First-principles data

According to r2SCAN, Mg5Ag4Zn in P4/mmm has an elastic modulus c$_{11}$ of 89.3 GPa, an elastic modulus c$_{12}$ of 56.3 GPa, an elastic modulus c$_{13}$ of 58.9 GPa, an elastic modulus c$_{33}$ of 86.4 GPa, an elastic modulus c$_{44}$ of 57.1 GPa and an elastic modulus c$_{66}$ of 52.7 GPa. According to r²SCAN+U+rVV10, AlFe$_2$Cl$_8$ in #12 has a heat of formation of -1.2 eV per atom. At the r2SCAN level, the 121Sb Mössbauer spectrum of CuPtSb$_4$ in #14 shows an average Mössbauer isomer shift (IS) referenced to InSb of -1.27 mm/s. At the r2SCAN level, MnTi$_5$Sb$_2$ in #140 shows an elastic modulus c$_{11}$ of 215 GPa, an elastic modulus c$_{12}$ of 78.9 GPa, an elastic modulus c$_{13}$ of 59.6 GPa, an elastic modulus c$_{33}$ of 192 GPa, an elastic modulus c$_{44}$ of 47.7 GPa and an elastic modulus c$_{66}$ of 91.1 GPa.